1. P42/nmc-phase Hf0.5Zr0.5O2 whose cation sites are 12.5% Tm and whose O sites are 3.12% vacant, the vacancies compensating the dopant, stress-free, Hf14Zr14Tm4O62 SQS supercell, one configuration: r2SCAN+rVV10 (remark: the tetragonal cell is distorted, and is tetragonal only on average) mean Born effective charge of Tm 3.96 e, mean Born effective charge of Hf 5.26 e, mean Born effective charge of Zr 5.34 e, mean Born effective charge of O -2.65 e